First-principles data

CaZn2AlSi (I-4m2) / GGA-PBEsol / resistivity at 300 K: 10.7 μΩ cm
tetragonal CaGa₆Ni (P4/mmm), lattice parameters set to CaAuGa₆ values / r²SCAN / resistivity at 300 K: 20.8 μΩ cm
orthorhombic NbSi₂Ta₂Zr (Fmm2) / GGA-PBEsol / resistivity at 300 K: 31.9 μΩ cm
hexagonal BaGaZn (P-6m2) / r²SCAN (remark: doubtful: two programs disagree under PBEsol) / resistivity at 300 K: 47.9 μΩ cm
tetragonal IrO₂ (P4₂/mnm), ε_[001] = +1.5%, uniaxial / r²SCAN / resistivity at 300 K: 8.5 μΩ cm [measured: unstrained IrO2 (rutile, P42/mnm): resistivity 49 μΩ cm (300 K)]
orthorhombic CdLaY (Cmcm) / GGA-PBEsol / resistivity at 300 K: 68.2 μΩ cm
rhombohedral Cu₃PtSr₂ (R-3m), lattice parameters set to Sr₂PtPd₃ values / GGA-PBEsol / resistivity at 300 K: 51.5 μΩ cm
trigonal Ba₂Cd₂Sr (P-3m1), lattice parameters set to Ba₂SrIn₂ values / GGA-PBEsol / resistivity at 300 K: 97.7 μΩ cm
rhombohedral AlNi₂Sr (R-3m) / r²SCAN / resistivity at 300 K: 13.6 μΩ cm
rhombohedral Au₂BaGa (R-3m), lattice parameters set to BaCu₂Ga values / r²SCAN / resistivity at 300 K: 16.3 μΩ cm
monoclinic VZn (P2₁/m), lattice parameters set to VCu values / GGA-PBEsol / resistivity at 300 K: 27.6 μΩ cm
trigonal MgPt₂Si₂Sr (P-3m1) / r²SCAN / resistivity at 300 K: 16.5 μΩ cm
rutile O₂Ru, [100], [001] shear strain component = +1.12% / r²SCAN / resistivity at 300 K: 32.1 μΩ cm [measured: unstrained O2Ru (rutile, P42/mnm): resistivity 35.2 μΩ cm (300 K)]
orthorhombic MoSiV (Ima2) / r²SCAN / resistivity at 300 K: 52.0 μΩ cm
hexagonal AlCd₄GaPd₂ (P-6m2) / GGA-PBEsol / resistivity at 300 K: 8.2 μΩ cm
AgCu2Sn (I-4m2), on the lattice of AgCu2Al / r²SCAN / resistivity at 300 K: 3.9 μΩ cm
cubic AgCaCuLa (F-43m) / r²SCAN / resistivity at 300 K: 29.7 μΩ cm
orthorhombic B₄Co₂W (Immm) / r²SCAN / resistivity at 300 K: 9.9 μΩ cm
trigonal C₂Mo₃Sn₂Ti (P3m1) / r²SCAN / resistivity at 300 K: 38.3 μΩ cm
tetragonal BaScSn (P4/nmm) / r²SCAN / resistivity at 300 K: 78.0 μΩ cm
tetragonal HfIr₂TiY (I-4m2) / GGA-PBEsol / resistivity at 300 K: 54.1 μΩ cm
La3GaO (Pm-3m) / r²SCAN / resistivity at 300 K: 28.5 μΩ cm
MgHf3N4 (Pm-3m) / GGA-PBEsol / resistivity at 300 K: 13.3 μΩ cm
cubic RhSi₂ (Fm-3m) / r²SCAN (remark: doubtful: two programs disagree under PBEsol) / resistivity at 300 K: 21.2 μΩ cm